## Ga3LaPd2 in P6/mmm, #191, after r2SCAN structural relaxation
r2SCAN with spin–orbit coupling results
G/A (ballistic) across (0001): 0.426 ×10¹⁵ S/m²
G/A (ballistic) across (10-10): 0.626 ×10¹⁵ S/m²
G/A (ballistic) across (11-20): 0.645 ×10¹⁵ S/m²
G/A (ballistic) across (10-11): 0.592 ×10¹⁵ S/m²

## polar o-phase (Pca21) HfO2 (111) film with 5 layers of metal ions and vacuum on both sides, polar axis [001], H2O-covered surfaces (4 H2O/45 Å² each)
r2SCAN on r2SCAN+rVV10 geometries results
remark: not checked against measurements; some molecules are loosely bound and turn easily; sensitive to the arrangement of H
vacuum level on the side the polarization points toward minus that on the opposite side: -1.77 eV

## InGaZnO4 (amorphous, low density, 5.24 g/cm³), Zn atom (bonded to 5 O; 3.54 Å from the defect) at an O vacancy holding two H (charge 0; as two H on metals; the missing O was bonded to 2 Ga and 2 Zn; nearest metals Ga at 1.8 Å, Zn at 2.1 Å, Ga at 2.7 Å, Zn at 2.7 Å and Zn at 3.6 Å)
r²SCAN results
remark: such values missed their lab check; a learned potential made the glass; includes a lasting rearrangement of the glass
C_Q(⁶⁷Zn): 20.2 MHz
quadrupole asymmetry parameter η: 0.40

## Rh(acac)(cod) adsorbed on Rh(111) precovered with 10.2 Si per nm², 1.57 nm² cell, acac: acetylacetonate, cod: 1,5-cyclooctadiene
optB88-vdW//rev-vdW-DF2 results
remark: the same calculation in rev-vdW-DF2 missed its lab check on clean surfaces; a bond is so stretched that an adsorbate may be little more than its pieces; an adsorbed state may be short-lived; it binds differently on the clean surface
adsorption energy difference from the bare surface (positive if weaker): -1.06 eV

## β-Si3N4 in P63/m, C on N's site next to Ge on Si's site, charge 0, spin 1/2, on the N site with 3 Si at a mean 1.73 Å, about Cs symmetry, nucleus: N with 2 Si at 1.72 Å and 1 Ge at 1.82 Å, 3.02 Å from the atom with the most spin, mean of 2 alike
PBEsol on HSE06 geometries results
isotropic hyperfine parameter A_iso of ¹⁴N: 1.11 MHz
b(¹⁴N) in A∥ = a + 2b: 0.71 MHz
¹⁴N NQCC: -2.58 MHz
net unpaired spin inside the atomic Voronoi polyhedron: 0.011 electrons

## clean cobalt (0001) surface, reaction Ti(NMe2)4 → Ti(NMe2)3* + NMe2* (Ti(NMe2)4 = tetrakis(dimethylamido)titanium), cell footprint 0.84 nm²
RPBE//r2SCAN+rVV10 results
remark: r2SCAN+rVV10 missed its lab check on barriers; crowded by its periodic images; the saddle may be that of another motion
surface reaction barrier starting from the adsorbed state: 0.24 eV
ETS relative to the separated reactants: 1.68 eV

## Al(111) slab, initially bare, with H surface coverage of 14.5 atoms per square nanometre, removal of one surface atom as AlH3(g), simulation cell with a 0.83 nm² cross-section parallel to the surface
rev-vdW-DF2//r2SCAN+rVV10 results
remark: not checked against measurements; a rebuilt layer, which a real surface needn't reach; an upper bound
ΔE_removal at the most favorable site found, with any ligands drawn from the surface: 1.32 eV

## interstitial O in amorphous In-Ga-Zn oxide (In:Ga:Zn = 1:1:2), at a site where it rests at charge 0 as a peroxide ion, with O bonded to Ga at 1.96 Å, Zn at 2.06 Å, and O bonded to Ga at 1.88 Å, Zn at 1.93 Å
r²SCAN results
remark: a learned potential made the glass; not checked against measurements, and a related check on crystals missed; the RPA puts such levels lower in energy; one site in one model
trap depth Ec − Et (0/-2): 1.21 eV